ZnMgTe2 (space group P-4m2, No. 115), under biaxial strain of +3% in the (001) plane, other dimensions fixed | PBEsol | mean distance to the nearest neighbour 2.734 Å | shortest distance from Zn to its first shell of neighbours 2.704 Å | longest distance from Zn to its first shell of neighbours 2.704 Å
MoSSe (space group P63mc, No. 186), uniaxial ε_[1-100] = +1.6%, ε_⊥ = 0 | PBE+D3(BJ) | hole mass (harmonic mean over directions) 0.756 m_e | energy relative to the unstrained cell 2.752 meV/atom | uniaxial stress, positive in tension 3.159 GPa
ZrHfN2 (space group P-6m2, No. 187), under uniaxial strain of -0.5% in the [1-100] direction | LAK | density of states within about 0.2 eV of the Fermi level 0.259 states/eV per atom | energy relative to the unstrained cell 0.444 meV/atom | uniaxial stress, positive in tension -2.239 GPa
NiPt2CoSi4 (space group Pm, No. 6), under uniaxial strain of -2% in the [001] direction | PBEsol | volume 13.1 Å³/atom
Al3P2Sb (space group P3m1) | MS2 | calculated band gap 0.54 eV
Zn3CaO4 (space group Amm2, No. 38), biaxial ε_∥ = -1%, (010) plane | LDA (remark: doubtful) | hole mass (harmonic mean over directions) 0.795 m_e
ReMo3S6Se2 (space group P3m1, No. 156), +4.5% [1-100]/[11-20] shear strain | PBE+D3(BJ) | density of states within about 0.4 eV of the Fermi level 0.221 states/eV per atom | energy relative to the unstrained cell 8.869 meV/atom | shear stress 3.586 GPa
Ni4CoSi10 (space group Immm, No. 71) | GFN1-xTB (tight binding) | lowest optical phonon at the zone centre (negative if imaginary) -95.83 cm⁻¹
SnTlF3 (space group Pm-3m, No. 221), at 3 GPa | PBEsol | calculated band gap 0.00 eV
Sn2Si3Ge5 (space group R3m, No. 160), uniaxial ε_[0001] = +1.5%, ε_⊥ = 0 | PBE | energy relative to the unstrained cell 2.229 meV/atom | uniaxial stress, positive in tension 1.877 GPa
NbHfN2 (space group P4/mmm, No. 123) | LDA | density of states within about 0.2 eV of the Fermi level 0.441 states/eV per atom | mean Fermi velocity 8.384 10⁵ m/s
AlGa5Sb6 (space group P3m1, No. 156), biaxial ε_∥ = -1.5%, (11-20) plane | PBEsol | volume 28.1 Å³/atom
Ti2ZrHfSi4 (space group Pmmm, No. 47) | r2SCAN | density of states within about 0.2 eV of the Fermi level 0.485 states/eV per atom
CrFePtPd (space group Pmm2), on the lattice of CrFePtNi | rSCAN | net magnetic moment 0.00 μB/atom
Hf3S4Se2 (space group P-3m1, No. 164) | LDA (remark: doubtful: the gap is so narrow that the bands may be crossed or inverted) | calculated band gap 0.04 eV
AlGaP2 (space group P-4m2, No. 115), uniaxial ε_[100] = +1.5%, ε_⊥ = 0 | PBE+D3(BJ) | energy relative to the unstrained cell 2.212 meV/atom | uniaxial stress, positive in tension 2.303 GPa
TlAlH4 (space group I4/mcm) | PBE | volume 12.1 Å³/atom
Zn2AgAu (space group Fm-3m, No. 225), lattice parameters set to AuCuZn2 values | PBE | mean distance to the nearest neighbour 2.669 Å | mean distance from the Ag site to its 8 nearest neighbours 2.669 Å
TiHf3O8 (space group P2/m, No. 10) | MACE-MPA-0 (machine-learned potential) | volume 12.2 Å³/atom
AgW3 (space group R-3m, No. 166) | EAM (force field) | elastic constant C44 99.81 GPa | Poisson's ratio (Hill average) 0.312 | longitudinal speed of sound in a polycrystal 4.981 km/s | transverse speed of sound in a polycrystal 2.605 km/s | elastic Debye temperature 340.0 K
tetragonal HfO2, under biaxial strain of +1.5% in the (001) plane, other dimensions fixed | PBE | energy relative to the unstrained cell 8.566 meV/atom | mean in-plane stress, positive in tension 8.343 GPa
NiZn3Br8, 2D slab | HSE06 | largest spin moment on one atom 1.609 μB
w-BN (space group P63mc) | PBEsol | lowest optical phonon at the zone centre (negative if imaginary) 469.6 cm⁻¹ | mean electronic relative permittivity 4.578 | long-wavelength refractive index (mean over directions) 2.139; vs experiment: BN (cubic): electronic permittivity = 4.5 (polycrystal, 298 K, hot-pressed compact of crystallites, infrared reflectivity oscillator analysis); BN (cubic, F-43m): refractive index = 2.12
MoNb2TiN4 (space group P2/m, No. 10) | PBEsol | lattice constant a 4.962 Å | lattice constant b 2.883 Å | lattice constant c 5.670 Å | density 7.895 g/cm³ | mean distance to the nearest neighbour 2.169 Å | β of the conventional cell 90.06 °